{"compound": "supported Ru_4 cluster on a single layer of MoS₂", "system": "lowest form found, unreacted with the surface", "method": "DFT-PBEsol", "remark": "the same calculation in r2SCAN+rVV10 missed its lab check", "average adatom–adatom binding energy per atom of the cluster, isolated-adatom reference (positive = attractive) [eV]": 1.29, "detachment energy of one atom to an isolated adatom [eV]": 1.79, "energy per atom above the bulk-metal reference [eV]": 2.72, "cluster binding energy per atom with respect to atoms in vacuum (> 0 if bound) [eV]": 5.05}
{"compound": "4-atom Ti cluster on the bare α-Al₂O₃(0001) surface", "system": "lowest form found, unreacted with the surface", "method": "rev-vdW-DF2", "remark": "the same calculation in r2SCAN+rVV10 missed its lab check; the flat form isn't level", "average adatom–adatom binding energy per atom of the cluster, isolated-adatom reference (positive = attractive) [eV]": 0.82, "detachment energy of one atom to an isolated adatom [eV]": 1.16, "energy per atom above the bulk-metal reference [eV]": 1.07, "cluster binding energy per atom with respect to atoms in vacuum (> 0 if bound) [eV]": 4.31, "E_frag (2 + 2 atoms, fragments adsorbed) [eV]": 1.43}
{"compound": "2-atom Ir cluster on bare Si0.5Ge0.5(100), with buckled dimers (p(2×2))", "system": "lowest form found, including any reaction with the surface", "method": "DFT-PBEsol", "remark": "the same calculation in r2SCAN+rVV10 missed its lab check; an atom lies within the surface; may include a change of the surface itself; it reacts with the surface, and a lower structure may well be missing", "average adatom–adatom binding energy per atom of the cluster, isolated-adatom reference (positive = attractive) [eV]": 0.35}
{"compound": "5-atom Ru nucleus on a Ti(0001) substrate", "system": "lowest form found, unreacted with the surface", "method": "r2SCAN+rVV10", "remark": "this method missed its lab check; a larger cell may hold a lower, longer shape; the slab's magnetism may be an artefact", "average adatom–adatom binding energy per atom of the cluster, isolated-adatom reference (positive = attractive) [eV]": 0.19, "detachment energy of one atom to an isolated adatom [eV]": 0.23, "energy per atom above the bulk-metal reference [eV]": 0.03, "cluster binding energy per atom with respect to atoms in vacuum (> 0 if bound) [eV]": 6.64, "E_frag (3 + 2 atoms, fragments adsorbed) [eV]": 0.30}